v2-sregTM gives TiIr (space group Pm-3m) a density of states N(E) averaged over approximately EF ± 0.2 eV of 1.727 states/eV per atom. SCAN gives MgGeP2 (space group I-42d) a cell volume per atom of 22 A^3/atom.